r2SCAN+rVV10 predicts that TlBaScBr₆ (P321) has a magnetic moment per atom of 0.00 μB per atom.
r²SCAN predicts that Sr₃CaNb₂O₉ (P3̄c1) has a magnetic moment per atom of 0.00 μB per atom.
GGA-PBEsol predicts that BaPdH₃ (I4/mcm) has a magnetic moment per atom of 0.00 μB per atom.
r²SCAN predicts that ordered Ba₀.₅Sr₀.₅Sn₃ (P6̄m2) has a magnetic moment per atom of 0.00 μB per atom.
GGA-PBE gives LaRh₂Ga (Cmcm) a magnetic moment per atom of 0.00 μB per atom.
r2SCAN+rVV10 predicts that Sb₂IBrF₄ (Pm) has a magnetic moment per atom of 0.00 μB per atom.
r²SCAN gives SrPb₂O₃ (P2₁3) a magnetic moment per atom of 0.00 μB per atom.
r²SCAN predicts that YNiGe3 (Cmmm) has a magnetic moment per atom of 0.00 μB per atom.
r²SCAN gives LiSbS2 (Cc) a magnetic moment per atom of 0.00 μB per atom.
r2SCAN+rVV10 gives Ca₃AsN (P6₃/mmc) a magnetic moment per atom of 0.00 μB per atom.
r²SCAN predicts that LuThRh₈B₈ (P4̄m2) has a magnetic moment per atom of 0.00 μB per atom.
HSE gives Li3ClF6 (C2/m) a magnetic moment per atom of 0.00 μB per atom.